DFT results

* NaCuVF₇ [C2/c, no. 15]: HSE06 HSE06 mean altermagnetic band splitting 0.054 eV
* Y2Ni2Te3O12 [C2/m]: HSE06 HSE06 mean altermagnetic band splitting 0.009 eV
* SrMnO₂ [Pna2₁, no. 33]: HSE06 HSE06 mean altermagnetic band splitting 0.008 eV
* NH₄CuF₃ [Fdd2, no. 43]: HSE06 HSE06 mean altermagnetic band splitting 0.050 eV
* rhombohedral FeF₃: HSE06 HSE06 mean altermagnetic band splitting 0.014 eV
* rutile-type CoF₂: a study of an altermagnet's splitting in HSE06 (with r²SCAN+U's k-mesh correction) (remark: from a coarse k-mesh) HSE06 mean altermagnetic band splitting 0.021 eV
* CuSiO3 [Pnma]: a study of an altermagnet's splitting in HSE06 (with r²SCAN's k-mesh correction) (remark: from a coarse k-mesh) HSE06 mean altermagnetic band splitting 0.020 eV
* V₂SiO₅ [Fddd, no. 70]: HSE06 HSE06 mean altermagnetic band splitting 0.054 eV
* Ba(O₂)₃ [C2/c, no. 15]: a test of r²SCAN's magnetic order (no splitting calculated) (remark: not an altermagnet) HSE06 mean altermagnetic band splitting 0.000 eV
* Fe₅V₄O₁₅ [C2/c, no. 15]: HSE06 HSE06 mean altermagnetic band splitting 0.125 eV
* CuHgO2 [P21/c]: a test of r²SCAN+U's magnetic order (no splitting calculated) (remark: not an altermagnet) HSE06 mean altermagnetic band splitting 0.000 eV
* Gd₂Si₂O₇ [P2₁/c, no. 14]: a test of r²SCAN's magnetic order (no splitting calculated) (remark: not an altermagnet, but too close in energy to one to be ranked) HSE06 mean altermagnetic band splitting 0.000 eV